Sr₂ScS₃ (space group P-3m1, no. 164) by r²SCAN -> mean Bader basin volume (Sr) 18.2 Å³, mean Bader basin volume (Sc) 11.9 Å³, mean Bader basin volume (S) 31.0 Å³
Sr₂InAl (space group P4/mmm, no. 123) by r²SCAN -> field gradient Vzz (Sr) -0.01 ×10²¹ V/m², field gradient Vzz (In) -1.41 ×10²¹ V/m², field gradient's asymmetry (In) 0.00, quadrupole coupling size (In) 26.3 MHz, highest NQR line (In) 4.38 MHz, field gradient Vzz (Al) 0.21 ×10²¹ V/m²
DyCu₄Au (space group F-43m, no. 216) by r²SCAN -> mean Bader basin volume (Dy) 14.7 Å³, mean Bader basin volume (Cu) 12.9 Å³, mean Bader basin volume (Au) 21.4 Å³
laffittite (AgHgAsS₃) by r2SCAN shifted to the HSE06 gap -> calculated onset above band gap 0.39 eV, onset of direct absorption at 10 per μm 2.85 eV, direct absorption at 589 nm 0.00 per μm, efficiency of an ideal solar cell 0.5 μm thick by direct absorption 11.5 %
YPd₂Al₄ (space group Pnma, no. 62) by r²SCAN -> unscreened plasma energy of free electrons 4.45 eV, least unscreened plasma energy over polarisations 2.25 eV, lowest plasmon 15.85 eV, plasmonic quality −ε1/ε2 at 633 nm 0.27, sunlight absorbed by an opaque piece 39 %, daylight through a 10 nm film 33 %
Tl3PrDy2Te6 (space group C2/m) by r2SCAN+rVV10 -> electron density of states mass 2.4 m_e, effective density of conduction states at 300 K 9.5e+19 per cm³, distance to the next conduction band 0.07 eV, hole mass 0.22 m_e, hole density of states mass 0.22 m_e, effective density of valence states at 300 K 2.5e+18 per cm³
CaLaMgTaO₆ (space group Pc, no. 7) by r²SCAN -> mean Bader charge (Ca) 1.61 e, mean Bader charge (La) 2.15 e, mean Bader charge (Mg) 1.76 e, mean Bader charge (Ta) 2.97 e, mean Bader charge (O) -1.41 e
Sr₂NpO₄ (space group Pbam, no. 55) by r2SCAN+U -> electrons per atom (filled shells, Np 6d) 1.5, band centre from the valence band top (filled shells, Np 6d) -3.77 eV, electrons per atom (filled shells, Np 5f) 3.8, band centre from the valence band top (filled shells, Np 5f) -0.93 eV, electrons per atom (filled shells, O 2p) 5.0, band centre from the valence band top (filled shells, O 2p) -3.03 eV